Computed values

CO2 adsorbed on Al/Cu-terminated θ-CuAl2 (101) slab by r2SCAN+rVV10//rev-vdW-DF2 (remark: the same calculation in rev-vdW-DF2 missed its lab check on binding energies) -> harmonic free energy of adsorption at 10 Pa (200 °C) 0.34 eV, harmonic free energy of adsorption at 10 Pa (300 °C) 0.59 eV, harmonic free energy of adsorption at 10 Pa (400 °C) 0.84 eV
AlH(CH3)F adsorbate on the Al/Ru-terminated RuAl(110) facet by r2SCAN+rVV10//rev-vdW-DF2 (remark: the same calculation in rev-vdW-DF2 missed its lab check on binding energies; some starts fell apart, so it may be short-lived; the slab's lower magnetic state isn't used) -> harmonic free energy of adsorption at 10 Pa (200 °C) -1.81 eV, harmonic free energy of adsorption at 10 Pa (300 °C) -1.54 eV, harmonic free energy of adsorption at 10 Pa (400 °C) -1.28 eV
CH3I adsorbate on the Si-terminated (021) surface of ZrSi2 (axis setting c < a < b) by rev-vdW-DF2 (remark: this method missed its lab check on binding energies) -> harmonic free energy of adsorption at 10 Pa (200 °C) 0.40 eV, harmonic free energy of adsorption at 10 Pa (300 °C) 0.62 eV, harmonic free energy of adsorption at 10 Pa (400 °C) 0.84 eV
surface-bound CO on (210)-oriented HfSi (silicon termination, axial lengths b < c < a) by r2SCAN+rVV10//rev-vdW-DF2 (remark: the same calculation in rev-vdW-DF2 missed its lab check on binding energies) -> harmonic free energy of adsorption at 10 Pa (200 °C) -0.31 eV, harmonic free energy of adsorption at 10 Pa (300 °C) -0.07 eV, harmonic free energy of adsorption at 10 Pa (400 °C) 0.18 eV
HN(CH3)2 adsorbed on Al/Cu-terminated η2-CuAl(001) (axes b < c < a) by rev-vdW-DF2 (remark: this method missed its lab check on binding energies) -> harmonic free energy of adsorption at 10 Pa (200 °C) -0.09 eV, harmonic free energy of adsorption at 10 Pa (300 °C) 0.16 eV, harmonic free energy of adsorption at 10 Pa (400 °C) 0.41 eV
CH2CHCCH adsorbed on the Ir (100) facet by rev-vdW-DF2 (remark: this method missed its lab check on binding energies) -> harmonic free energy of adsorption at 10 Pa (200 °C) -3.03 eV, harmonic free energy of adsorption at 10 Pa (300 °C) -2.72 eV, harmonic free energy of adsorption at 10 Pa (400 °C) -2.41 eV
OCHCHCO adsorbed on the Rh (100) facet by RPBE//rev-vdW-DF2 (remark: the same calculation in rev-vdW-DF2 missed its lab check on binding energies) -> harmonic free energy of adsorption at 10 Pa (200 °C) 0.20 eV, harmonic free energy of adsorption at 10 Pa (300 °C) 0.51 eV, harmonic free energy of adsorption at 10 Pa (400 °C) 0.82 eV
HN(CH3)2 adsorbed on the Al-terminated Ni2Al3(10-11) surface by optB88-vdW//rev-vdW-DF2 (remark: the same calculation in rev-vdW-DF2 missed its lab check on binding energies) -> harmonic free energy of adsorption at 10 Pa (200 °C) -0.07 eV, harmonic free energy of adsorption at 10 Pa (300 °C) 0.19 eV, harmonic free energy of adsorption at 10 Pa (400 °C) 0.44 eV
(CH3)2NNH2 adsorbed on the Co (0001) facet by optB88-vdW//rev-vdW-DF2 (remark: the same calculation in rev-vdW-DF2 missed its lab check on binding energies) -> harmonic free energy of adsorption at 10 Pa (200 °C) 0.01 eV, harmonic free energy of adsorption at 10 Pa (300 °C) 0.28 eV, harmonic free energy of adsorption at 10 Pa (400 °C) 0.55 eV
AlHI2 adsorbed on Al-terminated D023-ZrAl3(110) by optB88-vdW//rev-vdW-DF2 (remark: the same calculation in rev-vdW-DF2 missed its lab check on binding energies) -> harmonic free energy of adsorption at 10 Pa (200 °C) -1.14 eV, harmonic free energy of adsorption at 10 Pa (300 °C) -0.87 eV, harmonic free energy of adsorption at 10 Pa (400 °C) -0.60 eV
CH3NH2 adsorbed on the Si-terminated Mo5Si3(110) surface by r2SCAN+rVV10//rev-vdW-DF2 (remark: the same calculation in rev-vdW-DF2 missed its lab check on binding energies) -> harmonic free energy of adsorption at 10 Pa (200 °C) 0.09 eV, harmonic free energy of adsorption at 10 Pa (300 °C) 0.34 eV, harmonic free energy of adsorption at 10 Pa (400 °C) 0.59 eV
Mo/N-terminated β-Mo2N(001) with adsorbed Mo(C6H6)2 by r2SCAN+rVV10//rev-vdW-DF2 (remark: the same calculation in rev-vdW-DF2 missed its lab check on binding energies; an adsorbed state has a lower form, perhaps behind a barrier) -> harmonic free energy of adsorption at 10 Pa (300 °C) -0.38 eV, harmonic free energy of adsorption at 10 Pa (400 °C) -0.12 eV
SiF2I2 on the Mo/Si-terminated (110) surface of tetragonal MoSi2 by rev-vdW-DF2 (remark: this method missed its lab check on binding energies) -> harmonic free energy of adsorption at 10 Pa (200 °C) -0.85 eV, harmonic free energy of adsorption at 10 Pa (300 °C) -0.59 eV, harmonic free energy of adsorption at 10 Pa (400 °C) -0.33 eV
Al(N(CH3)2)2(Me-amd)* on Al–Rh-terminated RhAl(110), Me-amd: N,N'-dimethylacetamidinate by rev-vdW-DF2 (remark: this method missed its lab check on binding energies) -> harmonic free energy of adsorption at 10 Pa (300 °C) -0.29 eV, harmonic free energy of adsorption at 10 Pa (400 °C) 0.09 eV
SiClF3 adsorbate on the Co/Si-terminated CoSi2(110) facet by rev-vdW-DF2 (remark: this method missed its lab check on binding energies) -> harmonic free energy of adsorption at 10 Pa (200 °C) 0.87 eV, harmonic free energy of adsorption at 10 Pa (300 °C) 1.10 eV, harmonic free energy of adsorption at 10 Pa (400 °C) 1.32 eV
CH3NC(CH3)NCH2/NiSi(010) (Ni/Si-terminated, axis convention b < a < c) by optB88-vdW//rev-vdW-DF2 (remark: the same calculation in rev-vdW-DF2 missed its lab check on binding energies) -> harmonic free energy of adsorption at 10 Pa (200 °C) -2.24 eV, harmonic free energy of adsorption at 10 Pa (300 °C) -1.92 eV, harmonic free energy of adsorption at 10 Pa (400 °C) -1.60 eV